compound & symmetry & functional & d ln M/d ln V & bulk modulus −V(∂P/∂V) [GPa] \\
\hline
monoclinic Eu₂O₂Br & C2/m, #12 & DFT-r2SCAN & 0.02 & 55.1 \\
Sc2CrIr5B2 & P4/mbm & DFT-r2SCAN & 0.95 & 244 \\
tetragonal LaScIn & P4/nmm, #129 & DFT-r2SCAN & 0.40 & 50.3 \\
rhombohedral Mo₃Cr₃Ga₂ & R32, #155 & DFT-r2SCAN & 5.58 & 163 \\
VPd5Au2 & I4/mmm & DFT-r2SCAN & 1.79 & 174 \\
MgNiIr4Ga2 & P4/mmm & DFT-r2SCAN & 0.66 & 232 \\
tetragonal La₅Ge₂Sb & I4/mcm, #140 & DFT-r2SCAN & 1.27 & 48.1 \\
rhombohedral Ti₂Cr₃Mn & R3̄m, #166 & DFT-r2SCAN & 7.35 & 186 \\
C14 Laves phase GdOs₂ & - & DFT-r2SCAN & 0.38 & 216 \\
Sr2YCu3O7 & Pmmm & DFT-r2SCAN & 1.01 & 137 \\
rhombohedral Ti₄VS₈ & R3̄m, #166 & DFT-r2SCAN & 1.25 & 59.2 \\
τ-boride Co₂₀Al₃B₆ & - & DFT-r2SCAN & 2.08 & 220 \\